Simulation summary

Compound, Functional, Remark, "Shortest Al-Mo distance (adsorbate Al, surface Mo) [angstrom]", "Shortest Cl-Mo distance (adsorbate Cl, surface Mo) [angstrom]", "r_max(Al–Cl), adsorbate-internal bonds [angstrom]"
AlCl3 on Mo(110), rev-vdW-DF2, "some starts fell apart, so it may be short-lived", 2.67, 2.73, 2.21